Computed values

Calculations on the (100) surface of monoclinic tridymite (SiO2) [Cc] with DFT-r2SCAN yield a surface energy of 2.27 J/m². As measured, SiO2 (phase not stated) has a mean surface energy of 0.307 J/m² (silica).
Calculations on AlHo3C3 [P3m1, #156] with r2SCAN+D4 yield a shear modulus of 15 GPa and a Young's modulus of 42 GPa.